compound; system; theory; remark; result
cleavage of B-O in BF2-OSi(OH)3 (cluster model for borosilicate glass) by OH⁻/N(CH3)4⁺ in aqueous media; 3 further explicit waters, etchant at 1 mol/L, its parts already together, associative path; ωB97M-V/SMD//B3LYP-D4; this method missed its lab check; "electronic energy of the reactant complex relative to the isolated reactants -103.9 kJ mol⁻¹; electronic energy change from the separated reactants to the first intermediate (adduct) -205.5 kJ mol⁻¹; electronic energy of the second transition state (3 hydrogen transfers) with respect to the isolated reactants -90.8 kJ mol⁻¹; electronic energy of the second intermediate (adduct) relative to the isolated reactants -96.1 kJ mol⁻¹; ΔE(TS3, B–O cleavage) relative to isolated reactants -96.7 kJ mol⁻¹; electronic energy of the post-reaction complex with respect to the separated reactants -196.3 kJ mol⁻¹"
hydrolytic cleavage of the Si–N bond of SiF2-NH in the cyclic silicon nitride cluster SiF2NH(SiH2NH) by aqueous acid (H3O⁺); 3 further explicit waters, etchant at 1 mol/L, direct path with no adduct; ωB97M-V/SMD//B3LYP-D4; this method missed its lab check; "electronic energy of the reactant complex relative to the isolated reactants -28.4 kJ mol⁻¹; electronic energy of the post-reaction complex with respect to the separated reactants -181.3 kJ mol⁻¹"
oxidation of the Al–N bond in the AlN cluster model Al(OH)2(H2O)-NH2 by Br2 in aqueous solution; 3 further explicit waters, etchant at 1 mol/L, multistep oxidation; ωB97M-V/SMD//B3LYP-D4; "this method missed its lab check; includes the metal's uptake of water; the metal may hold too few waters"; "electronic energy of the reactant complex relative to the isolated reactants -51.9 kJ mol⁻¹; electronic energy of the first saddle point (N–Br bond formation) measured from the separated reactants 35.1 kJ mol⁻¹; electronic energy of the first intermediate relative to the separated reactants (with the bond whole and no new group other than water on the metal) -50.2 kJ/mol; electronic energy of the second intermediate relative to the separated reactants (with the bond whole and no new group other than water on the metal after the oxidant has split) -72.2 kJ/mol; electronic energy of the post-reaction complex with respect to the separated reactants -62.2 kJ mol⁻¹"
Si(GeH3)3-GeH3 + HF2⁻ + NH4⁺ reaction (aqueous, Si-Ge cleavage, SiGe cluster model); 3 further explicit waters, etchant at 1 mol/L, its parts already together, direct path with no adduct; ωB97M-V/SMD//B3LYP-D4; this method missed its lab check; "electronic energy of the reactant complex relative to the isolated reactants -29.1 kJ mol⁻¹; electronic energy of the first transition state relative to the separated reactants (Si-F forms, Si-Ge breaks and H transfer) 53.9 kJ/mol; ΔE_el(INT, bond cleaved, new group on the central atom) vs. separated reactants 45.6 kJ mol⁻¹; electronic energy of the second saddle point (H transfer) relative to the separated-reactant asymptote 58.5 kJ mol⁻¹; electronic energy of the post-reaction complex with respect to the separated reactants -58.4 kJ mol⁻¹"
the aqueous cleavage of the Si-O bond of Si(C6H5)(OH)2-OSiH3 (a cluster model of a low-k film or a silane's monolayer) by water (helped by H3PO4); 3 further explicit waters, etchant at 1 mol/L, associative path; ωB97M-V/SMD//B3LYP-D4; this method missed its lab check; "electronic energy of the reactant complex relative to the isolated reactants -52.6 kJ mol⁻¹; electronic energy of the first saddle point (Si–O bond formation) measured from the separated reactants 5.2 kJ mol⁻¹; electronic energy change from the separated reactants to the first intermediate (adduct) -7.8 kJ mol⁻¹; electronic energy of the second transition state (2 hydrogen transfers) with respect to the isolated reactants 16.3 kJ mol⁻¹; electronic energy of the second intermediate (adduct) relative to the isolated reactants 10.0 kJ mol⁻¹; E_el(TS3, Si–O breaking and H transfer) − E_el(separated reactants) 17.0 kJ mol⁻¹"
the aqueous cleavage of the Ge-O bond of Ge(OH)3-OSiH3 (a cluster model of SiGe's oxide) by HF2⁻; no further explicit waters, etchant at 1 mol/L, associative path; ωB97M-V/SMD//B3LYP-D4; "this method missed its lab check; with so few waters the separated reactants lie too high, so the etchant seems too reactive"; "electronic energy of the reactant complex relative to the isolated reactants -48.6 kJ mol⁻¹; electronic energy of the first saddle point (Ge–F bond formation) measured from the separated reactants -48.2 kJ mol⁻¹; ΔE_elec of the intermediate (adduct) vs. separated reactants -63.9 kJ mol⁻¹; electronic energy of TS2 (Ge-O bond cleavage and H transfer) relative to the separated reactants -32.3 kJ mol⁻¹; electronic energy of the post-reaction complex with respect to the separated reactants -85.8 kJ mol⁻¹"
Ta–O bond cleavage in TaO(OH)2-OTaO(OH)2 (a cluster model of Ta2O5) by F⁻ in aqueous solution; 1 further explicit water, etchant at 1 mol/L, a path on which the metal first binds the new group; ωB97M-V/SMD//B3LYP-D4; "this method missed its lab check; includes the metal's uptake of water; the metal may hold too few waters; with so few waters the separated reactants lie too high, so the etchant seems too reactive; forms with a further bridge, which can be much lower, were left out"; "electronic energy of the reactant complex relative to the isolated reactants -95.6 kJ mol⁻¹; electronic energy of the first saddle point (Ta–F bond formation) measured from the separated reactants -94.0 kJ mol⁻¹; ΔE_el of the intermediate vs. separated reactants (scissile bond intact, new non-aqua ligand on the metal) -161.7 kJ mol⁻¹; electronic energy of TS2 (Ta-O bond cleavage) relative to the separated reactants -113.0 kJ mol⁻¹; electronic energy of the post-reaction complex with respect to the separated reactants -119.6 kJ mol⁻¹"
H2PO4⁻-induced splitting of TaO(OH)2-OTaO(OH)2 (Ta2O5 model cluster) at its Ta–O bond under aqueous conditions; 3 further explicit waters, etchant at 1 mol/L, a path on which the metal first binds the new group; ωB97M-V/SMD//B3LYP-D4; "this method missed its lab check; includes the metal's uptake of water; the metal may hold too few waters; forms with a further bridge, which can be much lower, were left out"; "electronic energy of the reactant complex relative to the isolated reactants -153.0 kJ mol⁻¹; electronic energy of the first saddle point (Ta–O bond formation) measured from the separated reactants -140.7 kJ mol⁻¹; electronic energy ΔE of intermediate 1 (bond unbroken, new ligand other than H₂O on the metal centre) with respect to the free reactants -194.5 kJ mol⁻¹; electronic energy of the second saddle point (H transfer) relative to the separated-reactant asymptote -168.2 kJ mol⁻¹; IM2 electronic energy vs. isolated reactants (non-water ligand added to metal, target bond unbroken) -182.3 kJ mol⁻¹"
aqueous cleavage of the Si-B bond of SiH2(OH)-BH3⁻ (a cluster model of boron-doped silicon) by HF with H3O⁺; 3 further explicit waters, etchant at 1 mol/L, its parts already together, direct path with no adduct; ωB97M-V/SMD//B3LYP-D4; this method missed its lab check; "electronic energy of the reactant complex relative to the isolated reactants -51.1 kJ mol⁻¹; E(TS1) − E(separated reactants), H transfer 0.3 kJ mol⁻¹; ΔE_elec(IM), bond not yet cleaved, referenced to separated reactants -70.6 kJ mol⁻¹; electronic energy of the second transition state relative to the separated reactants (Si-F forms, Si-B breaks and 2 H transfers) -59.5 kJ/mol; electronic energy of the post-reaction complex with respect to the separated reactants -165.1 kJ mol⁻¹"
aqueous Sc-N scission with the HF/H3O⁺ pair as the etchant (ScCl2(H2O)-NHSc(OH)2(H2O) cluster for ScN); 3 further explicit waters, etchant at 1 mol/L, its parts already together, a path on which the metal first binds the new group; ωB97M-V/SMD//B3LYP-D4; "this method missed its lab check; includes the metal's uptake of water; the metal may hold too few waters; forms with a further bridge, which can be much lower, were left out"; "electronic energy of the reactant complex relative to the isolated reactants -260.2 kJ mol⁻¹; electronic energy of the first saddle point (Sc–F bond formation) measured from the separated reactants -234.3 kJ mol⁻¹; ΔE_el of the intermediate vs. separated reactants (scissile bond intact, new non-aqua ligand on the metal) -295.6 kJ mol⁻¹; electronic energy of the post-reaction complex with respect to the separated reactants -355.3 kJ mol⁻¹"
Si–O bond cleavage in water of the SiON model cluster Si(NH2)2(OH)–OSiH3 by HF2⁻ accompanied by NH4⁺; 3 further explicit waters, etchant at 1 mol/L, its parts already together, associative path; ωB97M-V/SMD//B3LYP-D4; this method missed its lab check; "electronic energy of the reactant complex relative to the isolated reactants -58.3 kJ mol⁻¹; electronic energy of the first saddle point (Si–F bond formation) measured from the separated reactants -49.2 kJ mol⁻¹; electronic energy change from the separated reactants to the first intermediate (adduct) -116.6 kJ mol⁻¹; electronic energy of the second saddle point (H transfer) relative to the separated-reactant asymptote -57.8 kJ mol⁻¹; electronic energy of the second intermediate (adduct) relative to the isolated reactants -101.6 kJ mol⁻¹; third-transition-state electronic energy ΔE measured from the isolated reactants (Si–F bond making) -83.1 kJ mol⁻¹"
OH⁻-induced splitting of ScCl2(H2O)-NHSc(OH)2(H2O) (ScN model cluster) at its Sc–N bond under aqueous conditions; 3 further explicit waters, etchant at 1 mol/L, hydrolysis; ωB97M-V/SMD//B3LYP-D4; "this method missed its lab check; includes the metal's uptake of water; the metal may hold too few waters; forms with a further bridge, which can be much lower, were left out"; "electronic energy of the reactant complex relative to the isolated reactants -219.4 kJ mol⁻¹; electronic energy of the transition state relative to the separated reactants (Sc-N breaks and H transfer) -153.9 kJ/mol; electronic energy of the post-reaction complex with respect to the separated reactants -265.0 kJ mol⁻¹"
the aqueous cleavage of the Si-N bond of SiF2-NH in the ring SiF2NH(SiH2NH)3 (a cluster model of silicon nitride) by water (helped by H3PO4); 3 further explicit waters, etchant at 1 mol/L, associative path; ωB97M-V/SMD//B3LYP-D4; this method missed its lab check; "electronic energy of the reactant complex relative to the isolated reactants -39.8 kJ mol⁻¹; electronic energy of the first saddle point (Si–O bond formation) measured from the separated reactants -30.5 kJ mol⁻¹; electronic energy change from the separated reactants to the first intermediate (adduct) -48.1 kJ mol⁻¹; electronic energy of the second saddle point (H transfer) relative to the separated-reactant asymptote -37.9 kJ mol⁻¹; electronic energy of the second intermediate (adduct) relative to the isolated reactants -73.5 kJ mol⁻¹; third-transition-state electronic energy ΔE measured from the isolated reactants (Si–O bond making) -46.0 kJ mol⁻¹"
the aqueous oxidation of the Ge-Si bond of GeH(SiH3)(OH)-SiH3 (a cluster model of SiGe) by H2O2 with HF; 3 further explicit waters, etchant at 1 mol/L, its parts already together, multistep oxidation; ωB97M-V/SMD//B3LYP-D4; this method missed its lab check; "electronic energy of the reactant complex relative to the isolated reactants -34.0 kJ mol⁻¹; electronic energy of the first transition state (Si–F bond formation with 2 hydrogen transfers) with respect to the isolated reactants -0.2 kJ mol⁻¹; ΔE_elec(IM), bond not yet cleaved, referenced to separated reactants -34.1 kJ mol⁻¹; electronic energy of the second transition state relative to the separated reactants (Ge-O forms, Si-O forms, Ge-Si breaks, O-O breaks and 2 H transfers) 29.2 kJ/mol; electronic energy of the post-reaction complex with respect to the separated reactants -493.4 kJ mol⁻¹"